Simulation summary

r2SCAN+rVV10 gives wurtzite AlN co-doped with 25% Mg and 25% Zr on the cation sublattice, with the dopants forming complete columns along the c axis (σ = 0, Al₂₄Mg₁₂Zr₁₂N₄₈ supercell) an average bond length of Zr of 2.094 Å.